Relaxed structures from a DFT study of C on Si's site next to Ti on Si's site in Si3N4 (P63/m)

They can include metastable forms and reference structures, such as a clean host or a free molecule. Learned potentials proposed many of the starting structures, and made any amorphous part.

A periodic cell (CN96Si70Ti, charge -3, net moment 1 μB), relaxed in HSE06:
168
Lattice="0 -13.173 0 11.4082 -6.5865 0 -3.8027 6.5865 11.6245" pbc="T T T"
N 8.614 -15.355 0.712
Si 10.015 -14.33 0.705
N 5.24 -12.946 0.729
N 1.377 -11.197 0.68
N 8.969 -11.206 0.728
Si -0.197 -10.509 0.703
Si 7.392 -10.492 0.726
N -0.008 -8.781 0.718
N 7.601 -8.777 0.748
N 4.812 -8.737 0.731
Si 1.588 -8.106 0.732
Si 9.213 -8.104 0.707
Si 6.231 -7.739 0.725
N 1.44 -6.385 0.742
N 8.989 -6.366 0.731
N 5.152 -4.597 0.721
Si 5.297 -14.669 0.766
Si 3.557 -3.859 0.768
N 3.71 -2.149 0.928
N 1.267 -2.038 1.077
C 2.501 -1.589 1.644
Si 2.238 -11.709 2.094
N 10.39 -17.588 2.16
Si 7.798 -15.842 2.157
N 6.231 -15.127 2.181
N 2.566 -13.367 2.182
N 9.999 -13.382 2.156
Si 5.171 -12.018 2.18
Si 9.818 -11.648 2.168
N 3.811 -10.958 2.173
N 6.578 -10.985 2.181
Si 4.012 -9.257 2.179
N 2.427 -8.554 2.185
N 10.034 -8.564 2.191
N 6.193 -6.789 2.178
Si 1.379 -5.432 2.194
Si 8.981 -5.426 2.172
Si 6.004 -5.064 2.168
N -0.003 -4.396 2.218
N 2.797 -4.445 2.219
N 7.595 -4.386 2.17
Si 0.239 -2.663 2.285
Si 2.467 -1.296 3.503
N 8.632 -15.362 3.592
Si 10.035 -14.343 3.596
N 5.258 -12.968 3.635
N 1.391 -11.249 3.581
N 8.971 -11.21 3.624
Si -0.18 -10.53 3.605
Si 7.39 -10.497 3.627
N 0.006 -8.804 3.615
N 4.817 -8.753 3.637
N 7.602 -8.779 3.643
Si 1.591 -8.114 3.636
Si 9.202 -8.112 3.633
Si 6.224 -7.739 3.633
N 1.398 -6.392 3.647
N 9.013 -6.383 3.628
N 5.191 -4.658 3.637
Si 5.42 -14.697 3.656
Si 3.618 -3.931 3.66
N 3.897 -2.255 3.795
N 0.981 -2.194 3.76
Si 2.218 -11.732 5.038
N -1.405 -6.803 5.033
Si 7.832 -2.681 5.045
Si 5.183 -12.026 5.078
N 3.799 -10.993 5.071
N 6.578 -10.985 5.082
Si 4.007 -9.28 5.082
N 2.431 -8.56 5.088
N 6.2 -6.799 5.093
Si 1.377 -5.438 5.099
Si 8.997 -5.437 5.079
Si -1.598 -5.081 5.072
Si 6.027 -5.074 5.088
N -0.011 -4.406 5.126
N 2.792 -4.441 5.104
N 7.616 -4.399 5.062
N -1.405 -1.982 5.11
N 6.271 -1.956 5.098
N 2.421 -0.261 5.057
N -1 2.154 5.063
Si 0.187 -2.681 5.156
N 8.645 -15.367 6.458
N 5.219 -12.969 6.533
N 1.383 -11.229 6.503
N 8.97 -11.197 6.512
Si -0.195 -10.514 6.519
Si 7.389 -10.496 6.531
N 0.009 -8.797 6.507
N 4.814 -8.77 6.535
Si 1.591 -8.111 6.544
Si -1.375 -7.749 6.49
Si 6.213 -7.744 6.546
N 1.423 -6.387 6.548
N 9.015 -6.381 6.537
N 5.186 -4.617 6.534
Si 3.597 -3.911 6.547
Si 5.404 -1.527 6.546
Si 2.429 -1.158 6.515
N 7.592 -8.779 6.554
Si 9.183 -8.105 6.553
N 1.014 -2.173 6.584
N 3.811 -2.202 6.574
N -1.339 -6.752 7.87
Si 7.843 -2.672 7.929
Si 5.171 -12.017 7.982
N 3.787 -10.978 7.979
N 6.565 -10.981 7.977
Si 4.002 -9.268 7.989
N 2.434 -8.551 7.994
N 6.172 -6.79 7.992
Si 1.382 -5.428 7.999
Si -1.585 -5.057 7.969
Si 6.019 -5.055 7.996
N 0.01 -4.375 8.002
N 2.789 -4.41 7.996
N 7.609 -4.399 7.953
Si 0.21 -2.664 8.024
N -1.383 -1.966 8
N 6.244 -1.968 7.985
N 2.395 -0.209 7.986
Si -2.412 1.162 7.994
Si 2.196 1.509 7.976
N -0.994 2.155 7.973
N -2.615 4.403 9.183
Si 7.391 -10.482 9.425
N 0.042 -8.767 9.41
N 4.787 -8.758 9.448
N 7.579 -8.759 9.444
Si -1.331 -7.677 9.37
N 1.453 -6.369 9.447
N 5.176 -4.614 9.443
N -2.429 -4.533 9.386
N 3.806 -2.189 9.442
Si 2.433 -1.15 9.443
N -2.362 0.207 9.444
N 5.191 0.218 9.427
N 1.354 1.961 9.434
Si -0.226 2.718 9.437
Si 1.599 -8.093 9.459
Si 6.191 -7.731 9.451
Si 3.596 -3.903 9.452
N 1.014 -2.152 9.465
Si -2.224 -1.518 9.452
Si 5.424 -1.519 9.472
N -1.42 -6.744 10.704
Si -1.601 -5.133 10.834
Si 5.174 -12.02 10.889
N 3.784 -10.974 10.891
N 6.577 -10.991 10.877
Si 3.972 -9.256 10.905
N 2.375 -8.568 10.938
N 6.144 -6.795 10.892
Si 1.353 -5.422 10.902
Si 6.044 -5.037 10.9
N 7.612 -4.455 10.922
N -0.009 -4.37 10.894
N 2.773 -4.395 10.9
Si 0.201 -2.672 10.909
N -1.382 -1.958 10.902
N 6.207 -1.905 10.907
N 2.392 -0.196 10.899
Si -2.436 1.164 10.907
Si 2.188 1.528 10.891
N -1.047 2.247 10.91
Ti -3.225 4.084 10.986

A periodic cell (CN96Si70Ti, charge -2), relaxed in HSE06:
168
Lattice="0 -13.173 0 11.4082 -6.5865 0 -3.8027 6.5865 11.6245" pbc="T T T"
C 2.305 -1.628 0.107
N 3.633 -2.18 0.561
N 8.596 -15.333 0.718
Si 5.242 -14.68 0.689
Si 10.016 -14.331 0.724
N 5.219 -12.958 0.72
N 8.988 -11.198 0.717
Si -0.198 -10.521 0.745
Si 7.399 -10.496 0.732
N -0.011 -8.793 0.734
N 7.632 -8.78 0.738
N 4.827 -8.742 0.724
Si 1.586 -8.127 0.737
Si 9.247 -8.101 0.706
Si 6.249 -7.744 0.733
N 1.431 -6.404 0.739
N 8.997 -6.37 0.736
N 5.144 -4.606 0.72
Si 3.551 -3.898 0.701
N 1.374 -11.223 0.772
N 1.199 -1.924 0.927
Si 7.75 -15.827 2.14
N 6.131 -15.174 2.128
N 10.375 -17.572 2.196
N 10.015 -13.34 2.158
Si 5.133 -12.018 2.18
Si 2.24 -11.664 2.25
Si 9.856 -11.597 2.165
N 6.58 -10.999 2.177
N 3.818 -10.91 2.182
Si 4.023 -9.227 2.184
N 2.428 -8.54 2.19
N 10.081 -8.527 2.179
N 6.199 -6.784 2.18
Si 1.381 -5.414 2.173
Si 8.971 -5.417 2.181
Si 5.989 -5.06 2.176
N 2.791 -4.412 2.175
N 7.579 -4.378 2.168
N 0.042 -4.315 2.164
Si 0.319 -2.559 2.221
N 2.584 -13.238 2.391
N 8.577 -15.304 3.574
Si 5.363 -14.685 3.611
Si 10.001 -14.297 3.606
N 5.273 -12.958 3.639
N 8.999 -11.18 3.626
Si -0.217 -10.475 3.645
Si 7.398 -10.498 3.622
N -0.03 -8.753 3.626
N 7.62 -8.777 3.628
N 4.829 -8.729 3.64
Si 1.575 -8.099 3.632
Si 9.22 -8.103 3.621
Si 6.243 -7.732 3.635
N 1.396 -6.368 3.629
N 9.003 -6.376 3.631
N 5.159 -4.631 3.634
Si 3.581 -3.893 3.633
Si 2.448 -1.085 3.638
N 1.373 -11.109 3.682
N 3.796 -2.198 3.655
N 1.049 -2.146 3.718
Si 7.795 -2.661 5.026
Si 5.195 -12.015 5.081
Si 2.213 -11.659 5.092
N 3.812 -10.973 5.085
N 6.601 -10.989 5.089
Si 4.013 -9.258 5.077
N 2.431 -8.539 5.08
N -1.421 -6.778 5.066
N 6.212 -6.789 5.093
Si 1.377 -5.427 5.086
Si 8.979 -5.428 5.082
Si -1.59 -5.054 5.09
Si 6.008 -5.065 5.08
N 0.001 -4.384 5.103
N 2.782 -4.416 5.088
N 7.598 -4.384 5.056
Si 0.223 -2.664 5.116
N -1.372 -1.969 5.091
N 6.206 -1.981 5.062
N -1.032 2.182 5.09
N 2.395 -0.199 5.166
N 8.613 -15.34 6.447
N 5.222 -12.967 6.534
Si -0.208 -10.503 6.537
Si 7.403 -10.504 6.548
N -0.003 -8.786 6.514
N 4.827 -8.768 6.533
N 7.608 -8.787 6.544
Si 1.587 -8.107 6.532
Si 9.2 -8.115 6.538
Si -1.386 -7.739 6.518
Si 6.229 -7.748 6.539
N 1.414 -6.38 6.537
N 9.014 -6.391 6.529
N 5.169 -4.633 6.536
Si 3.588 -3.914 6.54
Si 5.382 -1.523 6.524
N 1.38 -11.195 6.556
N 8.988 -11.201 6.556
N 1.016 -2.181 6.579
N 3.794 -2.202 6.551
Si 2.415 -1.156 6.571
N 7.601 -4.413 7.945
Si 7.805 -2.687 7.891
Si 5.186 -12.027 7.992
N 3.8 -10.988 7.99
N 6.597 -11.011 8.001
Si 4.013 -9.274 7.981
N 2.441 -8.553 7.975
N -1.339 -6.783 7.957
N 6.198 -6.812 7.997
Si 1.38 -5.437 7.995
Si -1.577 -5.086 8.015
Si 6.012 -5.083 7.988
N 0.007 -4.391 8.013
N 2.785 -4.415 7.994
Si 0.215 -2.684 8.018
N -1.379 -1.998 7.993
N 6.22 -1.982 7.964
N 2.392 -0.215 8.027
Si -2.423 1.14 7.983
Si 2.205 1.507 8.002
N -1.013 2.145 7.98
N -2.689 4.407 9.18
N 0.041 -8.806 9.38
N 4.804 -8.776 9.44
N 7.605 -8.821 9.448
Si 1.602 -8.113 9.43
Si -1.353 -7.784 9.416
Si 6.22 -7.775 9.446
N 1.426 -6.387 9.443
N 5.174 -4.637 9.438
Si 3.599 -3.912 9.447
Si -2.213 -1.558 9.446
N -2.377 0.161 9.421
N 5.209 0.205 9.441
Si -0.221 2.674 9.431
Si 7.419 -10.548 9.467
N -2.416 -4.699 9.493
N 1.021 -2.187 9.472
N 3.82 -2.2 9.454
Si 5.435 -1.529 9.462
Si 2.434 -1.167 9.47
N 1.359 1.948 9.454
Si 5.176 -12.023 10.901
N 3.792 -10.972 10.898
N 6.587 -11.012 10.914
Si 3.98 -9.25 10.896
N 2.39 -8.561 10.901
N -1.418 -6.931 10.926
N 6.159 -6.829 10.888
Si 1.384 -5.437 10.902
Si 6.017 -5.088 10.891
N 7.609 -4.524 10.889
N -0.014 -4.427 10.913
N 2.785 -4.405 10.898
Si 0.203 -2.709 10.917
N -1.38 -1.99 10.906
N 6.279 -1.922 10.896
N 2.407 -0.202 10.912
Si -2.435 1.082 10.886
Si 2.202 1.522 10.903
N -1.082 2.181 10.876
Ti -3.246 3.914 10.927
Si -1.591 -5.196 10.991

A periodic cell (CN96Si70Ti, charge -1, net moment 1 μB), relaxed in HSE06:
168
Lattice="0 -13.173 0 11.4082 -6.5865 0 -3.8027 6.5865 11.6245" pbc="T T T"
Si 5.357 -14.692 0.602
N 8.584 -15.32 0.68
Si 10.007 -14.305 0.695
N 5.243 -12.973 0.676
N 8.986 -11.199 0.71
Si -0.22 -10.474 0.739
Si 7.392 -10.513 0.702
N -0.026 -8.758 0.727
N 7.621 -8.799 0.736
Si 9.215 -8.121 0.718
N 1.409 -6.373 0.74
N 9.032 -6.389 0.727
N 5.185 -4.623 0.716
Si 3.593 -3.912 0.719
N 1.019 -2.18 0.745
N 3.78 -2.191 0.687
N 1.369 -11.118 0.77
N 4.82 -8.732 0.755
Si 1.579 -8.099 0.75
Si 6.249 -7.758 0.752
Si 2.394 -1.126 0.778
Si 7.789 -15.848 2.137
N 6.2 -15.155 2.085
N 9.978 -13.372 2.145
Si 5.19 -12.034 2.14
N 10.376 -17.572 2.188
N 2.374 -13.371 2.242
Si 2.206 -11.645 2.193
Si 9.813 -11.645 2.164
N 3.808 -10.986 2.184
N 6.585 -11 2.16
Si 4.005 -9.264 2.193
N 2.416 -8.557 2.214
N 10.034 -8.562 2.186
N 6.206 -6.792 2.194
Si 1.382 -5.435 2.196
Si 8.986 -5.434 2.178
Si 6.012 -5.069 2.177
N 0 -4.398 2.194
N 2.789 -4.416 2.178
N 7.602 -4.394 2.156
Si 0.212 -2.68 2.183
N 8.601 -15.351 3.585
Si 5.386 -14.701 3.574
Si 10.005 -14.329 3.586
N 5.223 -12.975 3.603
N 8.976 -11.187 3.61
Si -0.215 -10.495 3.642
Si 7.388 -10.494 3.613
N -0.015 -8.779 3.639
N 7.595 -8.777 3.634
Si 9.195 -8.109 3.634
Si 6.212 -7.741 3.646
N 9.017 -6.38 3.634
N 5.175 -4.613 3.626
Si 3.586 -3.914 3.635
N 1.014 -2.187 3.648
N 3.793 -2.199 3.617
N 1.372 -11.191 3.654
N 4.798 -8.753 3.657
Si 1.581 -8.112 3.682
N 1.418 -6.387 3.654
Si 2.41 -1.159 3.659
N -1.434 -6.785 5.006
N 6.223 -1.979 5.036
Si 5.185 -12.026 5.062
Si 2.211 -11.655 5.098
N 3.803 -10.98 5.091
N 6.571 -10.983 5.066
Si 3.989 -9.26 5.11
N 6.177 -6.785 5.09
Si 1.386 -5.449 5.118
Si 8.986 -5.428 5.088
Si -1.6 -5.058 5.067
Si 6.012 -5.058 5.082
N 0.003 -4.404 5.094
N 2.786 -4.421 5.091
N 7.604 -4.394 5.062
Si 0.206 -2.684 5.1
Si 7.811 -2.676 5.059
N -1.38 -1.967 5.091
N 2.408 -0.205 5.103
N -1.016 2.177 5.098
N 2.398 -8.569 5.169
N 8.62 -15.35 6.498
N 5.232 -12.977 6.516
N 8.971 -11.118 6.491
Si 7.384 -10.473 6.516
N 7.58 -8.756 6.537
Si 9.185 -8.097 6.542
Si -1.411 -7.712 6.471
Si 6.205 -7.717 6.548
N 9.012 -6.371 6.541
N 5.184 -4.614 6.536
Si 3.589 -3.929 6.55
N 1.022 -2.15 6.537
N 3.818 -2.215 6.521
Si 5.411 -1.536 6.514
Si 2.447 -1.173 6.537
N 1.384 -11.207 6.559
Si -0.208 -10.497 6.555
N -0.024 -8.776 6.573
N 4.781 -8.731 6.567
N 1.442 -6.388 6.582
Si 1.555 -8.106 6.654
N -1.393 -6.666 7.767
Si -1.588 -5.005 7.944
N -0.011 -4.312 7.95
Si 5.213 -12.036 7.977
N 3.822 -10.996 7.988
N 6.594 -10.986 7.979
Si 4.053 -9.29 8.028
N 6.2 -6.769 7.992
Si 1.324 -5.421 8.045
Si 6.037 -5.036 7.987
N 2.777 -4.422 7.998
N 7.624 -4.372 7.972
Si 0.213 -2.628 7.997
Si 7.872 -2.638 8.017
N 6.249 -1.971 7.968
N -1.375 -1.927 7.996
N 2.457 -0.239 7.984
Si -2.419 1.17 7.998
Si 2.239 1.466 7.989
N -0.992 2.161 8.008
N 2.408 -8.64 8.203
Si 7.413 -10.493 9.439
N 0.436 -8.964 9.441
N 4.891 -8.785 9.436
N 7.624 -8.773 9.444
C 1.743 -8.676 9.44
Si 6.261 -7.721 9.435
Ti -0.948 -7.537 9.437
N 1.159 -6.33 9.441
N -2.413 -4.598 9.442
N 5.195 -4.598 9.436
Si 3.593 -3.923 9.439
N 3.826 -2.208 9.441
Si 5.423 -1.536 9.431
N 5.241 0.198 9.435
N 1.398 1.786 9.449
Si -0.131 2.591 9.449
N -2.728 4.417 9.434
N 1.017 -2.125 9.456
Si -2.202 -1.498 9.456
Si 2.455 -1.166 9.454
N -2.402 0.221 9.451
N 2.408 -8.639 10.676
Si 4.053 -9.29 10.845
Si 1.324 -5.42 10.837
Si 5.212 -12.035 10.892
N 3.821 -10.995 10.888
N 6.595 -10.987 10.899
N 6.201 -6.77 10.877
Si -1.586 -5.005 10.939
Si 6.037 -5.036 10.886
N 2.777 -4.42 10.88
N 7.625 -4.373 10.91
N -0.01 -4.311 10.946
Si 0.212 -2.627 10.915
N 6.251 -1.971 10.892
N -1.376 -1.928 10.917
N 2.456 -0.239 10.926
Si -2.419 1.168 10.905
Si 2.239 1.466 10.909
N -0.992 2.16 10.89
Si -3.534 3.947 10.852
N -1.392 -6.667 11.107

A periodic cell (CN96Si70Ti), relaxed in HSE06:
168
Lattice="0 -13.173 0 11.4082 -6.5865 0 -3.8027 6.5865 11.6245" pbc="T T T"
N 8.617 -15.335 0.734
Ti 5.331 -14.772 0.731
Si 10.026 -14.313 0.736
N 5.234 -12.908 0.73
N 1.35 -11.207 0.729
N 8.966 -11.199 0.736
Si -0.225 -10.49 0.73
Si 7.38 -10.488 0.732
N -0.006 -8.776 0.729
N 4.817 -8.798 0.72
N 7.59 -8.768 0.728
Si 1.589 -8.106 0.721
Si 9.188 -8.103 0.735
Si 6.197 -7.736 0.719
N 1.395 -6.38 0.723
N 9.004 -6.381 0.732
N 5.144 -4.442 0.722
Si 3.471 -3.837 0.723
N 1.079 -2.064 0.733
N 3.486 -2.089 0.728
C 2.319 -1.192 0.731
N 2.34 -13.501 2.002
Si 2.192 -11.742 2.129
N 10.373 -17.577 2.179
Si 7.85 -15.856 2.215
N 10.01 -13.368 2.2
Si 5.186 -12.01 2.196
Si 9.814 -11.637 2.19
N 3.773 -11.015 2.187
N 6.582 -10.983 2.196
Si 3.999 -9.293 2.173
N 2.431 -8.555 2.168
N 10.038 -8.549 2.178
N 6.146 -6.762 2.156
Si 1.358 -5.43 2.177
Si 8.977 -5.435 2.181
Si 5.99 -5.021 2.17
N -0.002 -4.36 2.158
N 2.761 -4.415 2.189
N 7.601 -4.394 2.177
Si 0.234 -2.637 2.169
N 6.274 -15.186 2.312
N 5.212 -12.97 3.65
N 1.367 -11.277 3.595
Si -0.202 -10.517 3.623
Si 7.393 -10.487 3.646
N 0.019 -8.797 3.634
N 4.821 -8.776 3.617
N 7.598 -8.767 3.623
Si 1.6 -8.106 3.618
Si 9.196 -8.104 3.631
Si 6.208 -7.728 3.613
N 1.394 -6.381 3.628
N 9.01 -6.38 3.633
N 5.171 -4.616 3.64
Si 3.588 -3.917 3.635
N 1.023 -2.183 3.63
N 3.817 -2.206 3.623
Si 2.428 -1.185 3.551
N 8.663 -15.359 3.665
Si 5.408 -14.697 3.694
Si 10.054 -14.329 3.658
N 8.98 -11.197 3.651
N 2.411 -0.226 5.026
Si 5.185 -12.017 5.099
Si 2.216 -11.676 5.057
N 3.801 -10.981 5.084
N 6.59 -10.997 5.099
Si 4.019 -9.266 5.076
N 2.437 -8.555 5.065
N -1.394 -6.796 5.12
N 6.192 -6.791 5.077
Si 1.376 -5.43 5.082
Si 8.988 -5.43 5.084
Si -1.592 -5.072 5.106
Si 6.016 -5.065 5.087
N -0.003 -4.39 5.083
N 2.782 -4.412 5.087
N 7.608 -4.386 5.092
Si 0.211 -2.676 5.08
Si 7.831 -2.67 5.111
N -1.374 -1.969 5.082
N 6.245 -1.963 5.14
N -1.012 2.169 5.08
N 1.38 -11.22 6.514
Si -0.203 -10.506 6.53
N 0.011 -8.789 6.544
N 4.833 -8.767 6.526
N 7.612 -8.786 6.539
Si 1.599 -8.105 6.512
Si 9.2 -8.107 6.537
Si 6.232 -7.743 6.531
N 1.408 -6.38 6.531
N 9.012 -6.382 6.536
N 5.178 -4.62 6.542
Si 3.594 -3.913 6.539
N 1.021 -2.175 6.528
N 3.809 -2.197 6.54
Si 2.428 -1.157 6.507
N 8.635 -15.348 6.569
N 5.208 -12.964 6.555
N 8.983 -11.221 6.568
Si 7.401 -10.504 6.554
Si -1.367 -7.746 6.585
Si 5.398 -1.516 6.574
N 2.443 -8.551 7.947
Si 5.184 -12.014 8.005
N 3.804 -10.974 7.996
N 6.593 -11.003 8.006
Si 4.026 -9.259 7.982
N 6.207 -6.793 7.988
Si 1.381 -5.431 7.987
Si -1.586 -5.089 8.025
Si 6.013 -5.068 7.996
N -0.001 -4.392 7.991
N 2.784 -4.406 7.991
N 7.605 -4.39 8.002
Si 0.215 -2.677 7.985
Si 7.819 -2.675 8.013
N -1.369 -1.969 7.989
N 6.234 -1.967 8.022
N 2.388 -0.208 7.972
Si -2.425 1.154 7.988
Si 2.214 1.518 7.975
N -1.017 2.169 7.982
N -1.387 -6.811 8.064
N 4.86 -8.775 9.428
N 7.624 -8.797 9.448
Si 1.605 -8.111 9.392
Si 6.25 -7.743 9.443
N 1.409 -6.383 9.436
N 5.176 -4.608 9.448
Si 3.589 -3.898 9.444
N 1.016 -2.187 9.445
Si -2.202 -1.52 9.444
Si 2.405 -1.14 9.443
N -2.407 0.205 9.442
N 1.369 1.968 9.425
Si -0.214 2.667 9.436
Si 7.403 -10.517 9.462
N 0.015 -8.794 9.459
Si -1.373 -7.772 9.537
N -2.436 -4.69 9.487
N 3.795 -2.178 9.457
Si 5.393 -1.516 9.466
N 5.206 0.208 9.457
N -2.778 4.403 9.462
N 2.47 -8.599 10.775
Si 5.174 -12.02 10.908
N 3.798 -10.98 10.909
N 6.57 -10.991 10.907
Si 4.046 -9.27 10.877
N 6.206 -6.781 10.898
Si 1.384 -5.424 10.889
Si 6.011 -5.05 10.907
N -0.03 -4.428 10.889
N 2.778 -4.395 10.893
N 7.604 -4.361 10.926
Si 0.196 -2.706 10.891
N -1.372 -1.969 10.896
N 6.236 -1.962 10.917
N 2.343 -0.176 10.904
Si -2.445 1.155 10.894
Si 2.187 1.565 10.897
N -1.041 2.17 10.882
Si -3.569 3.949 10.922
Si -1.611 -5.154 10.953
N -1.462 -6.913 11.084

A periodic cell (CN96Si70Ti, charge +1, net moment 1 μB), relaxed in HSE06:
168
Lattice="0 -13.173 0 11.4082 -6.5865 0 -3.8027 6.5865 11.6245" pbc="T T T"
Si 11.144 -17.018 0.747
N 8.651 -15.355 0.729
Si 5.449 -14.68 0.72
Si 10.021 -14.289 0.723
N 5.214 -12.965 0.727
N 8.985 -11.19 0.724
Si 7.392 -10.508 0.723
N 4.821 -8.782 0.729
N 7.603 -8.796 0.726
N -0.016 -8.735 0.73
Si 1.591 -8.102 0.732
Si 9.18 -8.104 0.736
Si 6.224 -7.757 0.727
N 1.408 -6.376 0.729
N 9.019 -6.382 0.737
N 5.195 -4.718 0.719
Si 3.64 -3.974 0.718
N 3.904 -2.271 0.7
N 1.35 -11.042 0.777
N 1.016 -1.952 0.777
C 1.763 -0.792 0.83
N 2.12 -13.401 2.044
N 10.371 -17.566 2.194
Si 7.834 -15.854 2.178
N 6.263 -15.121 2.18
N 9.997 -13.352 2.18
Si 5.185 -12.02 2.176
Si 2.172 -11.598 2.174
Si 9.819 -11.63 2.178
N 3.784 -11.001 2.181
N 6.585 -11.002 2.179
Si 4.008 -9.27 2.184
N 2.431 -8.549 2.185
N 10.022 -8.549 2.189
N 6.208 -6.814 2.186
Si 1.384 -5.424 2.173
Si 8.982 -5.432 2.19
Si 6.025 -5.093 2.18
N 0.013 -4.357 2.15
N 2.789 -4.411 2.162
N 7.605 -4.394 2.18
Si 0.191 -2.651 2.216
N 3.787 -2.174 3.504
N 8.634 -15.35 3.629
Si 5.397 -14.683 3.612
Si 10.027 -14.317 3.623
N 5.185 -12.965 3.626
N 1.362 -11.202 3.639
N 8.986 -11.189 3.632
Si -0.225 -10.485 3.645
Si 7.394 -10.5 3.634
N 0.001 -8.772 3.636
N 4.82 -8.778 3.633
N 7.603 -8.787 3.641
Si 1.593 -8.096 3.635
Si 9.186 -8.103 3.648
Si 6.221 -7.753 3.638
N 1.403 -6.37 3.626
N 9.017 -6.378 3.643
N 5.179 -4.61 3.623
Si 3.594 -3.911 3.608
Si 2.369 -1.175 3.563
N 1 -2.195 3.651
N 2.391 -0.217 5.02
Si 5.178 -12.017 5.085
Si 2.21 -11.659 5.079
N 3.796 -10.98 5.085
N 6.586 -11.005 5.085
Si 4.01 -9.264 5.088
N 2.428 -8.549 5.088
N -1.414 -6.79 5.072
N 6.189 -6.791 5.082
Si 1.381 -5.425 5.081
Si 8.985 -5.426 5.095
Si -1.598 -5.066 5.088
Si 6.012 -5.066 5.081
N -0.005 -4.394 5.089
N 2.784 -4.398 5.068
N 7.603 -4.387 5.085
Si 0.194 -2.682 5.106
Si 7.814 -2.671 5.075
N -1.38 -1.967 5.095
N 6.219 -1.971 5.067
N -1.021 2.184 5.099
N 8.62 -15.343 6.531
N 5.207 -12.97 6.534
N 1.379 -11.22 6.537
N 8.978 -11.173 6.537
Si -0.202 -10.502 6.55
Si 7.387 -10.489 6.538
N 4.827 -8.769 6.535
N 7.6 -8.775 6.543
Si 1.598 -8.099 6.543
Si 9.191 -8.102 6.547
Si -1.378 -7.74 6.521
Si 6.221 -7.737 6.537
N 1.409 -6.374 6.536
N 9.017 -6.376 6.546
N 5.178 -4.62 6.537
Si 3.592 -3.923 6.53
N 1.018 -2.17 6.537
N 3.802 -2.206 6.495
Si 5.39 -1.521 6.524
Si 2.427 -1.161 6.499
N 0.007 -8.782 6.566
N -1.39 -6.747 7.925
Si 5.192 -12.024 7.992
N 3.812 -10.983 7.99
N 6.597 -11.005 7.997
Si 4.032 -9.269 7.991
N 2.452 -8.541 7.992
N 6.197 -6.792 7.991
Si 1.363 -5.428 7.989
Si 6.017 -5.069 7.989
Si -1.589 -5.035 7.983
N 0.001 -4.37 7.998
N 2.787 -4.432 7.991
N 7.609 -4.392 7.993
Si 0.213 -2.657 7.995
Si 7.799 -2.679 7.97
N -1.375 -1.962 7.999
N 6.223 -1.97 7.98
N 2.414 -0.227 7.964
Si -2.417 1.159 7.998
Si 2.229 1.496 7.982
N -1.006 2.174 8.006
N 4.85 -8.776 9.441
Si 6.24 -7.738 9.443
N 5.195 -4.603 9.445
Si 3.599 -3.922 9.438
N 1.023 -2.18 9.448
N 3.812 -2.21 9.429
Si 5.395 -1.523 9.439
Si 2.434 -1.17 9.428
N 5.225 0.201 9.447
N 1.399 1.906 9.443
N -2.827 4.401 9.441
Si 7.395 -10.507 9.455
N 7.618 -8.79 9.452
Si 1.644 -8.113 9.455
N 1.318 -6.396 9.455
N -2.425 -4.666 9.481
Si -2.208 -1.511 9.452
N -2.405 0.214 9.455
Si -0.173 2.617 9.46
N 0.092 -8.855 9.557
Ti -1.356 -7.655 9.576
Si 5.193 -12.026 10.904
N 3.816 -10.985 10.899
N 6.587 -10.992 10.913
Si 4.052 -9.274 10.897
N 2.499 -8.514 10.896
N 6.205 -6.766 10.888
Si 1.374 -5.433 10.908
Si 6.028 -5.041 10.9
N -0.02 -4.407 10.915
N 2.782 -4.426 10.888
N 7.631 -4.345 10.95
Si 0.209 -2.677 10.898
Si 7.809 -2.63 10.907
N -1.373 -1.968 10.902
N 6.228 -1.954 10.91
N 2.427 -0.24 10.888
Si -2.418 1.161 10.908
Si 2.241 1.477 10.895
N -1.004 2.157 10.903
Si -1.638 -4.99 11
N -1.726 -6.751 11.293
